Simulation summary

formula	space group	system	functional	remark	result
tetragonal C1 N1 Ti2	No. 141	H interstitial migration, slowest diffusion direction, in the (001) plane, tunneling neglected	RPBE + harmonic transition-state theory on rescaled r²SCAN geometries and vibrations	not checked against measurements; most of the impurity would be trapped at vacancies, so a measured diffusivity would be lower	log10 of the diffusivity in m²/s (100 °C) -12.4; log10 of the diffusivity in m²/s (400 °C) -9.9; log10 of the diffusivity in m²/s (800 °C) -8.8; activation energy of diffusion (Arrhenius slope at 400 °C) 0.41 eV; log10 of the diffusion prefactor D0 in m²/s (400 °C) -6.8
tetragonal Al2 Cu1	No. 140	He interstitial migration, in the (001) plane, where transport is slowest	r²SCAN+rVV10 + harmonic transition-state theory on rescaled r²SCAN geometries and vibrations	not checked against measurements; most of the impurity would be trapped at vacancies, so a measured diffusivity would be lower	log10 of the diffusivity in m²/s (100 °C) -21.7; log10 of the diffusivity in m²/s (400 °C) -14.8; log10 of the diffusivity in m²/s (800 °C) -11.5; activation energy of diffusion (Arrhenius slope at 400 °C) 1.16 eV; log10 of the diffusion prefactor D0 in m²/s (400 °C) -6.1
Mo	Im-3m	Cl migration by the interstitial mechanism	r²SCAN + harmonic transition-state theory	not checked against measurements; most of the impurity would be trapped at vacancies, so a measured diffusivity would be lower	log10 of the diffusivity in m²/s (100 °C) -9.0; log10 of the diffusivity in m²/s (400 °C) -8.2; log10 of the diffusivity in m²/s (800 °C) -7.8; activation energy of diffusion (Arrhenius slope at 400 °C) 0.13 eV; log10 of the diffusion prefactor D0 in m²/s (400 °C) -7.2
cubic Ni3 Si1	No. 221	B interstitial migration	RPBE + harmonic transition-state theory on rescaled r²SCAN geometries and vibrations	not checked against measurements; most of the impurity would be trapped at vacancies, so a measured diffusivity would be lower	log10 of the diffusivity in m²/s (100 °C) -22.7; log10 of the diffusivity in m²/s (400 °C) -14.9; log10 of the diffusivity in m²/s (800 °C) -11.3; activation energy of diffusion (Arrhenius slope at 400 °C) 1.29 eV; log10 of the diffusion prefactor D0 in m²/s (400 °C) -5.3
excess hydrogen atom in a-MoN	-	averaged over structural models, excluding tunneling	r²SCAN + harmonic transition-state theory	not checked against measurements; an unconverged hop may be higher; for H in metallic glasses such barriers are mostly above the measured ones; a learned potential made the glass; may be off by several orders of magnitude	log10 of the diffusivity in m²/s (25 °C) -28.5; log10 of the diffusivity in m²/s (100 °C) -24.1; log10 of the diffusivity in m²/s (400 °C) -16.1
TiSi	Pnma	O migration by the interstitial mechanism, in the fastest direction, along [010]	r²SCAN+rVV10 + harmonic transition-state theory on rescaled r²SCAN geometries and vibrations	not checked against measurements; most of the impurity would be trapped at vacancies, so a measured diffusivity would be lower	log10 of the diffusivity in m²/s (100 °C) -15.8; log10 of the diffusivity in m²/s (400 °C) -11.7; log10 of the diffusivity in m²/s (800 °C) -9.9; activation energy of diffusion (Arrhenius slope at 400 °C) 0.67 eV; log10 of the diffusion prefactor D0 in m²/s (400 °C) -6.7
cubic Al1 Ir1	No. 221	N interstitial migration	PBEsol + harmonic transition-state theory on rescaled r²SCAN geometries and vibrations	not checked against measurements; the real crystal is probably full of vacancies, unlike this ideal one; most of the impurity would be trapped at vacancies, so a measured diffusivity would be lower	log10 of the diffusivity in m²/s (100 °C) -14.6; log10 of the diffusivity in m²/s (400 °C) -11.1; log10 of the diffusivity in m²/s (800 °C) -9.5; activation energy of diffusion (Arrhenius slope at 400 °C) 0.58 eV; log10 of the diffusion prefactor D0 in m²/s (400 °C) -6.8
cubic W	No. 229	C interstitial migration	PBEsol + harmonic transition-state theory on rescaled r²SCAN geometries and vibrations	the same calculation in r2SCAN missed its lab check on diffusivities	log10 of the diffusivity in m²/s (100 °C) -27.0; log10 of the diffusivity in m²/s (400 °C) -17.9; log10 of the diffusivity in m²/s (800 °C) -13.7; activation energy of diffusion (Arrhenius slope at 400 °C) 1.51 eV; log10 of the diffusion prefactor D0 in m²/s (400 °C) -6.6
tetragonal Al3 Ti1	No. 139	C interstitial migration, along the fastest diffusion direction, nearly isotropic	RPBE + harmonic transition-state theory on rescaled r²SCAN geometries and vibrations	not checked against measurements	log10 of the diffusivity in m²/s (100 °C) -32.6; log10 of the diffusivity in m²/s (400 °C) -20.4; log10 of the diffusivity in m²/s (800 °C) -14.7; activation energy of diffusion (Arrhenius slope at 400 °C) 2.04 eV; log10 of the diffusion prefactor D0 in m²/s (400 °C) -5.1
excess hydrogen atom in a-Ti₄₂Si₈N₅₀	-	averaged over structural models, excluding tunneling	PBEsol + harmonic transition-state theory on rescaled r²SCAN geometries and vibrations	not checked against measurements; the glass itself settled at a site, which makes this unsure; for H in metallic glasses such barriers are mostly above the measured ones; a learned potential made the glass; may be off by several orders of magnitude	log10 of the diffusivity in m²/s (25 °C) -33.4; log10 of the diffusivity in m²/s (100 °C) -27.9; log10 of the diffusivity in m²/s (400 °C) -18.2
Al3Sc	Pm-3m	H migration by the interstitial mechanism, no tunneling	r²SCAN + harmonic transition-state theory	not checked against measurements	log10 of the diffusivity in m²/s (100 °C) -9.0; log10 of the diffusivity in m²/s (400 °C) -8.0; log10 of the diffusivity in m²/s (800 °C) -7.5; activation energy of diffusion (Arrhenius slope at 400 °C) 0.16 eV; log10 of the diffusion prefactor D0 in m²/s (400 °C) -6.8
orthorhombic Ni1 Si1	No. 62	Cl interstitial migration, at rest Cl takes a site of Si and pushes that atom out, in the slowest direction, along [100]	PBEsol + harmonic transition-state theory on rescaled r²SCAN geometries and vibrations	not checked against measurements; the small cell strains the interstitial, raising its energy; the small cell strains the saddle, raising its energy; one saddle of the network is mostly a move of host atoms, with an assumed prefactor; an unconverged hop may be higher; a lower path may have been missed; most of the impurity would be trapped at vacancies, so a measured diffusivity would be lower; reaching this path from the most stable site may cost more	log10 of the diffusivity in m²/s (100 °C) -26.3; log10 of the diffusivity in m²/s (400 °C) -17.6; log10 of the diffusivity in m²/s (800 °C) -13.5; activation energy of diffusion (Arrhenius slope at 400 °C) 1.45 eV; log10 of the diffusion prefactor D0 in m²/s (400 °C) -6.8